DFT results

- ferroelectric LiNbO$_3$, Re$_\text{Li}$: DD-RSH-CAM (remark: a further charge may be stable) highest stable charge 6 e, lowest stable charge 0.00 e
- Ga$_7$AlAs$_8$ [F$\bar{4}$3m], O$_\text{As}$, ordered alloy, 16e, local environment 1Al+3Ga, average bond 2.45 Å: r2SCAN with HSE06 band edges (remark: a further charge may be stable; this method missed its lab check) highest stable charge 1 e, lowest stable charge -1 e
- monoclinic As$_2$Se$_3$, Al$_\text{i}$: DD-RSH-CAM (remark: a lower state may be missing; a further charge may be stable; this method missed its lab check) highest stable charge 3 e, lowest stable charge -1 e
- Al4Sb3As [P-43m], Cl on As's site, an ordered alloy: HSE06 highest stable charge 2 e, lowest stable charge 0.00 e
- tetragonal BaTiO$_3$, Ir$_\text{Ti}$: DD-RSH-CAM (remark: the perfect host is probably unstable at 0 K; a further charge may be stable) highest stable charge 3 e, lowest stable charge -1 e
- rutile MgF2 [P42/mnm], Se on F's site: HSE06 (remark: a further charge may be stable; the carriers may be the host's own; a charge may not be stable; not checked against measurements) highest stable charge 5 e
- MgAl$_2$O$_4$ spinel [Fd$\bar{3}$m], Y$_\text{Al}$: r2SCAN with HSE06 band edges highest stable charge 1 e, lowest stable charge 0.00 e
- luzonite-type Ga$_3$AlAs$_4$, Ni$_\text{i}$, ordered phase of the alloy: r2SCAN with HSE06 band edges (remark: a lower state may be missing) highest stable charge 1 e, lowest stable charge 0.00 e
- bixbyite In$_2$O$_3$ [Ia$\bar{3}$], Ca$_\text{In}$, Wyckoff 24d, CN = 6 (O), d$_{avg}$ = 2.19 Å: DD-RSH-CAM (remark: this method missed its lab check) highest stable charge 1 e, lowest stable charge -1 e
- ceria (CeO$_2$) [Fm$\bar{3}$m], Co$_\text{i}$: DD-RSH-CAM (remark: a lower state may be missing; a further charge may be stable; this method missed its lab check) highest stable charge 5 e, lowest stable charge 0.00 e
- InAlP$_2$ [P$\bar{4}$m2], Ru$_\text{Al}$: HSE06 highest stable charge 1 e
- WO$_3$ [P2$_1$/c], Ba$_\text{W}$: DD-RSH-CAM (remark: a further charge may be stable) highest stable charge 0.00 e, lowest stable charge -4 e
- Al2SbAs [P-4m2], Cd on Al's site, an ordered alloy: HSE06 (remark: a further charge may be stable; not checked against measurements) highest stable charge 0.00 e, lowest stable charge -1 e
- AlSb [F$\bar{4}$3m], Au$_\text{Al}$: r2SCAN+rVV10 with HSE06 band edges highest stable charge 0.00 e, lowest stable charge -2 e
- In$_3$AlAs$_4$ [P$\bar{4}$3m], Ca$_\text{In}$, ordered phase of the alloy: DD-RSH-CAM (remark: a further charge may be stable; this method missed its lab check) highest stable charge 0.00 e, lowest stable charge -1 e
- 2H-MoTe2 [P63/mmc], interstitial Co: HSE06 (remark: a lower state may be missing; this method missed its lab check) highest stable charge 1 e, lowest stable charge -1 e
- GaAl$_3$P$_4$ [P$\bar{4}$3m], K$_\text{i}$, ordered phase of the alloy: DD-RSH-CAM (remark: a lower state may be missing; this method missed its lab check) highest stable charge 1 e, lowest stable charge 0.00 e
- YAG (Y3Al5O12) [Ia-3d], vanadium (V, which isn't a vacancy) on Al's site, on the 16a site with 6 O neighbours at a mean 1.92 Å: r2SCAN with HSE06 band edges (remark: this method missed its lab check) highest stable charge 2 e, lowest stable charge -1 e
- hafnon (HfSiO$_4$), Mn$_\text{Si}$: r2SCAN with HSE06 band edges (remark: a lower state may be missing; a charge may not be stable; the carriers may be the host's own; this method missed its lab check) highest stable charge 3 e
- galena (PbS) [Fm$\bar{3}$m], B$_\text{i}$: DD-RSH-CAM (remark: a lower state may be missing; this method missed its lab check) highest stable charge 3 e, lowest stable charge 0.00 e
- MgZnO$_2$ [Pmc2$_1$], Br$_\text{O}$, ordered alloy structure, 2a position with a local environment of 2 Mg and 2 Zn, site–neighbour distances averaging 1.98 Å: HSE06 (remark: a further charge may be stable; this method missed its lab check) highest stable charge 1 e, lowest stable charge 0.00 e
- Zn$_4$SeS$_3$ [P$\bar{4}$3m], Nb$_\text{Zn}$, ordered phase of the alloy: r2SCAN with HSE06 band edges highest stable charge 3 e, lowest stable charge 0.00 e
- stibnite Sb2S3 [Pnma], Sn on S's site, on the 4c site with 3 Sb neighbours at a mean 2.75 Å: r2SCAN+rVV10 with HSE06 band edges (remark: a charge may not be stable; a further charge may be stable) highest stable charge 6 e
- rhombohedral Bi$_2$Se$_3$, Co$_\text{Bi}$: r2SCAN+rVV10 with HSE06 band edges (remark: this method missed its lab check) highest stable charge 0.00 e, lowest stable charge -1 e
- zincblende CdTe, P$_\text{Cd}$: DD-RSH-CAM (remark: a lower state may be missing; a further charge may be stable) highest stable charge 1 e, lowest stable charge -1 e
- 2H-MoSe$_2$, Ce$_\text{Mo}$: DD-RSH-CAM (remark: not checked against measurements) highest stable charge 0.00 e, lowest stable charge -2 e
- GaAlSb$_2$ [P$\bar{4}$m2], Mo$_\text{i}$, ordered phase of the alloy: r2SCAN+rVV10 with HSE06 band edges (remark: a lower state may be missing; a charge may not be stable) highest stable charge 2 e
- rhombohedral Sb$_2$Te$_3$, Au$_\text{Sb}$: r2SCAN+rVV10 with HSE06 band edges (remark: a further charge may be stable; this method missed its lab check) highest stable charge -1 e, lowest stable charge -2 e
- Ga$_3$AlP$_4$ [P$\bar{4}$3m], Fe$_\text{i}$, ordered phase of the alloy: r2SCAN with HSE06 band edges (remark: a lower state may be missing) highest stable charge 2 e, lowest stable charge 0.00 e
- MgZn$_3$Se$_4$ [P$\bar{4}$3m], Cu$_\text{i}$, ordered phase of the alloy: HSE06 (remark: a lower state may be missing; this method missed its lab check) highest stable charge 1 e, lowest stable charge 0.00 e
- bixbyite Sc$_2$O$_3$, Ag$_\text{i}$: DD-RSH-CAM (remark: a further charge may be stable; a lower state may be missing; this method missed its lab check) highest stable charge 3 e
- orthorhombic perovskite PbZrO$_3$ [Pbam], P$_\text{i}$: r2SCAN with HSE06 band edges (remark: a lower state may be missing; a further charge may be stable) highest stable charge 5 e, lowest stable charge -3 e